First-principles data

The (101) face of MnFe2F8 (I-42m) (d_slab = 8.7 Å) was studied in LDA+U (remark: not the ground state; doubtful: it includes the strain energy of another functional's geometry), where its surface energy equals 0.68 J/m².